Simulation summary

AgInSeTe (R3m) was studied in r²SCAN+rVV10, where its atomic volume equals 30.8 A^3/atom.
Within r²SCAN+rVV10, Au₂Ca₅Sb₅ (C2/m) is found to have a maximum ρλ over the transport axes of 79.0 ×10⁻¹⁶ Ω m².
Ag₈Al₄Ba (I4/mmm) was studied in r²SCAN, where its hyperbolic window width equals 0.00 eV and its ⟨ε2^inter⟩ (800–2500 nm) equals 36.
Ba₆GaZn₂ (Fmmm) was studied in r²SCAN+rVV10, where its 11 component of the elastic stiffness tensor in Voigt notation equals 37.9 GPa, its 12 component of the elastic stiffness tensor in Voigt notation equals 8.0 GPa, its 13 component of the elastic stiffness tensor in Voigt notation equals 8.9 GPa, its 22 component of the elastic stiffness tensor in Voigt notation equals 22.0 GPa, its 23 component of the elastic stiffness tensor in Voigt notation equals 7.9 GPa and its 33 component of the elastic stiffness tensor in Voigt notation equals 37.8 GPa.
Within r²SCAN+U, Ba₂NiO₆Pt (P3̄m1) is found to have an in-plane (ab) electron effective mass of 2.2 mₑ and an electron effective mass me* along the c direction of 2.3 mₑ.
Within r²SCAN, AuCu₆Ge₂ (Immm) is found to have a Cu 3d projected DOS at the Fermi level (states/eV per Cu atom) of 0.090, an Au 5d projected DOS at the Fermi level (states/eV per Au atom) of 0.071, a Ge 4s projected DOS at the Fermi level (states/eV per Ge atom) of 0.071 and a Ge 4p projected DOS at the Fermi level (states/eV per Ge atom) of 0.33.
Within r²SCAN, AsCdCsO₄ (P2₁/m) is found to have a minimum As–O interatomic distance of 1.68 Å, a minimum Cd–O interatomic distance of 2.29 Å and a minimum Cs–O interatomic distance of 2.89 Å.
Co₂In₃Sc₃Zn (P6̄) was studied in r²SCAN, where its density of states at the Fermi level equals 0.72 per eV per atom.
AgO₆PtSr₂ (P2₁/c) was studied in r²SCAN, where its Ag 4d projected DOS at the Fermi level (states/eV per Ag atom) equals 0.24, its Sr 4d projected DOS at the Fermi level (states/eV per Sr atom) equals 0.065, its Pt 5d projected DOS at the Fermi level (states/eV per Pt atom) equals 1.32 and its O 2p projected DOS at the Fermi level (states/eV per O atom) equals 0.42.
Within r²SCAN+U, MnP2O7 (P-1) is found to have a ΔHf of -2.24 eV atom⁻¹.
CaLaTe₂ (P4/mmm) was studied in r²SCAN+rVV10, where its atomic volume equals 32.9 A^3/atom.
Within GW (G0W0@r²SCAN), barium hexafluorohafnate (BaHfF₆) (Cmme) is found to have a calculated minimum direct band gap of 11.67 eV, a quasiparticle residue at the top of the valence band of 0.80, a quasiparticle residue at the bottom of the conduction band of 0.87, a bandgap calculated with spin–orbit coupling (SOC) of 11.50 eV and a calculated lowest direct energy gap with spin–orbit effects of 11.56 eV.
Ti3Rh2IrGa3 (P-62m) was studied in r²SCAN, where its atomic volume equals 14.9 A^3/atom.
Within r²SCAN + spin-orbit coupling, GaNiV₆ (Pm3̄) is found to have a magnetization due to electron spin of 0.32 T.
Within r²SCAN, Mo₅V₆W (Immm) is found to have a mean Bader basin volume V_Bader of V of 10.6 Å3, a mean Bader basin volume V_Bader of W of 19.4 Å3 and a mean Bader basin volume V_Bader of Mo of 17.7 Å3.
Y3ScMg6 (P21/m) was studied in r²SCAN, where its density of states at the Fermi level equals 0.75 per eV per atom.